Calculated properties

Within RPBE on rescaled r2SCAN geometries, N hopping between interstitial positions in titanium trialuminide (I4/mmm) (remark: not checked against measurements) is found to have an energy barrier to diffusion parallel to the (001) plane uncorrected for zero-point vibrations of 1.28 eV and an activation energy for migration in the (001) plane including r2SCAN zero-point energy of 1.27 eV.